Simulation summary

## α-cristobalite SiO$_{2}$(101) surface with 4.9 single silanol groups/nm², reaction Mg-O-H* + SiMe3(NMe2) → Mg-O-SiMe3* + HNMe2 (next cycle's ligand exchange; following O-H* + MgCp2 → O-Mg(C5H5)* + CpH and then O-Mg(C5H5)* + H2O → O-Mg(OH)* + CpH; the grafted Mg is bonded to two O and one OH of the surface), computational cell spanning 1.63 nm^2
HSE06-D3(BJ)//r2SCAN+rVV10 with a ωB97M-V cluster correction results
remark: r2SCAN+rVV10 missed its lab check on barriers; a higher saddle may lie on the way; the reference surface relaxed to a lower form; the saddle covers only part of the step; the starting fragment isn't quite the equation's
E$_{act}$ (adsorbed reactants → TS): 0.52 eV
transition-state energy relative to the separated reactants: -0.46 eV

## Si$_{3}$N$_{4}$(0001) (β phase) covered by NH$_{2}$ at 6.0 per nm² and NH at 6.0 per nm², etch step (*N)2(*NH)Si(NH2) + HCl(g) + H2O(g) → (*N)2(*NH)SiCl + H2O(g) + NH3(g) (HCl replacing NH2, with H2O as the proton's relay), in-plane supercell area: 1.50 nm2
HSE06-D3(BJ)//r2SCAN+rVV10 results
remark: r2SCAN+rVV10 missed its lab check on barriers; a higher saddle may lie on the way; the saddle covers only a later part of the step
E(TS) − E(adsorbed state): 2.18 eV
transition-state energy relative to the separated reactants: 0.40 eV

## dimerized silicon (100)-(2×1) with one Si–H bond per dimer atom, reaction Si-H* + SiH2(NEt2)2 → Si-NEt2* + SiH3(NEt2) (ligand's swap with surface hydrogen), computational cell spanning 1.18 nm^2
HSE06-D3(BJ)//r2SCAN+rVV10 results
remark: not checked against measurements; a higher saddle may lie on the way; a lower path may exist; crowded by its periodic images
E$_{act}$ (adsorbed reactants → TS): 1.18 eV
transition-state energy relative to the separated reactants: 0.40 eV
reverse barrier from the adsorbed products: 0.96 eV
overall E$_{a}$ (max. rise from any state to a later state, incl. desorption): 1.18 eV

## H-terminated Ge(110) (one H per surface Ge atom), etch step (*Ge)(*GeH)2Ge(NH2) + HF(g) → (*Ge)(*GeH)GeF(NH2) + *GeH2 (HF breaking the Ge-Ge chain bond), lateral cell size: 1.36 nm²
rev-vdW-DF2//r2SCAN+rVV10 results
remark: r2SCAN+rVV10 missed its lab check on barriers
E$_{act}$ (adsorbed reactants → TS): 2.20 eV
transition-state energy relative to the separated reactants: 1.59 eV
backward barrier: 0.79 eV